DFT results

## LiNbO3-type ZnTiO$_3$
r2SCAN, for one domain at 0 K results
abs(d$_{33}$): 10.9 pC/N

## LaAg$_8$Al$_4$ (I4/mmm, #139), (310) surface
r2SCAN meta-GGA results
work function φ: 4.16 eV

## Y$_3$AlC (Pm$\bar{3}$m, #221)
r2SCAN meta-GGA results
shear modulus: 70 GPa
Young's modulus of elasticity: 164 GPa

## Li$_3$Nb$_7$Pd$_2$ (P4/mmm, #123)
r2SCAN meta-GGA results
ρ: 7.14 g cm⁻³
energy relative to competing phases: 41 meV per atom
density of states at the Fermi level: 0.79 per eV per atom

## Ca6Sn2NH (Fm-3m), temperature: 600, doping: 19
r2SCAN meta-GGA results
complexity factor at 600 K under 10¹⁹ cm⁻³ electron doping: 2.2
n-type power factor anisotropy at 600 K (best-axis peak over worst-axis value at the same doping): 1.0
complexity factor at 600 K under 10¹⁹ cm⁻³ hole doping: 3.7
thermoelectric power factor (PF) anisotropy ratio, best/worst axis, with hole doping optimised for the best axis (T = 600 K): 1.0

## Lu3Cu3Sb4 (I-43d)
r2SCAN+rVV10 results
net magnetic moment μ: 0.00 μB per atom

## InAlO$_3$ (P6$_3$/mmc, #194), temperature: 300
Boltzmann equation in PET-MAD, on a structure that the potential relaxed and DFT didn't results
proportion of lattice thermal conductivity due to interband phonon tunnelling at 300 K (Boltzmann transport, machine-learned interatomic potential): 1.32 %
τ$_{4ph}$⁻¹/τ$_{tot}$⁻¹ for heat-carrying phonons at T = 300 K (machine-learned potential, Boltzmann equation): 2.9 %
phonon MFP at 50% of cumulative κ$_L$ at 300 K from the Boltzmann transport equation with an MLIP: 88.1 nm
lattice thermal conductivity κ$_a$ at 300 K (Boltzmann transport, ML potential): 31.59 W m-1 K-1
BTE-calculated LTC along the b axis at 300 K using a machine-learning force field (MLFF): 31.59 W m-1 K-1
κ$_{ph}$ ∥ c (300 K, BTE, ML potential): 23.47 W m-1 K-1

## MnTe$_2$O$_5$ (P4$_2$/nbc, #133)
r2SCAN+U results
maximum local moment m$_{max}$: 4.38 Bohr magnetons
magnetization: 0.00 T
FM stabilisation energy against the most favourable competing order: -4 meV per magnetic atom

## Au$_4$SiSe$_4$ (I$\bar{4}$2m, #121)
r2SCAN+rVV10 results
net magnetic moment μ: 0.00 μB per atom

## Re$_4$Al$_3$ (I4/mmm, #139)
r2SCAN meta-GGA results
E$_f$: -0.33 eV atom⁻¹

## AlNbO$_3$ (Pca2$_1$, #29)
r2SCAN, quasi-harmonic to first order results
mode-averaged Grüneisen parameter at 300 K calculated with the r²SCAN functional: 0.50
isochoric temperature derivative of pressure at 300 K from r2SCAN: 1.29 MPa/K

## CdTe$_3$ (Im$\bar{3}$m, #229), (100) surface
r2SCAN+rVV10 results
surface energy σ: 0.43 J/m^2